Calculated properties

tetragonal MgSe (P4$_2$/mnm), Se-site Bi (BiSe), 1 in 16 | HISS | calculated largest spacing between adjacent energy levels near the Fermi level 1.552 eV | calculated electronic gap between occupied and empty levels 1.552 eV | total spin moment m$_s$ of the cell 1 μ_B | maximum site-projected spin moment 0.347 μ_B; vs measured: undoped MgSe (zincblende, F-43m): band gap 4.0 eV
monoclinic CdBe$_2$S$_3$ (Cc) | HSE06 | lattice constant a 6.323 Å | b-axis lattice constant 11.08 Å | c-axis length 6.243 Å | mass per unit volume 3.615 g/cm^3 | average distance from each atom to its closest neighbor 2.167 Å | β angle of the conventional unit cell 107.9 deg
orthorhombic Fe$_2$CoNi$_3$ (Cmmm) | WC (remark: doubtful: it includes the strain energy of another functional's geometry) | ΔE$_f$ -0.06 eV per atom
In2Al2BAs5 (R3m) | PBEsol | V/N 23.1 Å^3/atom
monoclinic Y$_4$NiPd$_3$Si$_2$ (Cm) | PET-OMat-S (machine-learned potential) | V/N 19.8 Å^3/atom
monoclinic Sc$_5$GeS$_5$ (C2/m) | HSE12s | V/N 19.7 Å^3/atom
tetragonal Ca$_4$Ir (I4$_1$/amd) | HSE06 | average DOS within approximately ±0.4 eV of the Fermi level 0.483 states/eV per atom
Co2WSi2 (I4/mmm) | MACE-MPA-0 (machine-learned potential) | G$_{Hill}$ 58.75 GPa | Young's modulus E in the Hill approximation 164.4 GPa | C$_{11}$ 293.9 GPa | C$_{12}$ 284.9 GPa | C$_{13}$ 216.1 GPa | C$_{33}$ 421.2 GPa
Mg15Sb (P-6m2), neutral Sb-on-Mg antisite (site 2 of 5), 48-atom cell, Sb-rich | r2SCAN+rVV10 (remark: doubtful: it includes the strain energy of another functional's geometry) | formation energy E$_f$ -0.43 eV
tetragonal Y$_3$CBi (P4/mbm) | HSE06 | average DOS within approximately ±0.2 eV of the Fermi level 0.520 states/eV per atom
rhombohedral NaICl$_2$ (R$\bar{3}$m) | evGW0@r2SCAN | calculated largest spacing between adjacent energy levels near the Fermi level 4.532 eV | calculated electronic gap between occupied and empty levels 4.532 eV
rhombohedral GaS (R$\bar{3}$m), S-site Bi (BiS), 1 in 26 | MS-PBEl (remark: doubtful: it includes the strain energy of another functional's geometry) | energy of substitution 2.74 eV
orthorhombic Cd$_2$MgZnTe$_4$ (Amm2) | HSE06 | V/N 33.2 Å^3/atom
PdAsO4 (I41md), (110) surface, 9.2 Å film | r2SCAN+D3(BJ)-ATM (remark: doubtful: so small a gap may close between the k-points) | calculated bandgap energy 0.02 eV
monoclinic Pb$_4$O$_2$SBr$_2$ (C2/m), 2D sheet, 1 layer | HSE06 | calculated smallest valence-to-conduction band gap at the same k-point 2.785 eV | orientationally averaged effective hole mass (harmonic average) 0.561 m_0
rhombohedral Ga$_7$N$_3$Sb$_4$ (R3) | HSE06 | mass per unit volume 6.190 g/cm^3 | average distance from each atom to its closest neighbor 2.218 Å | lattice constant a 10.03 Å | c-axis length 9.396 Å | mean separation ⟨d⟩ between antimony and its 4 closest neighbors 2.620 Å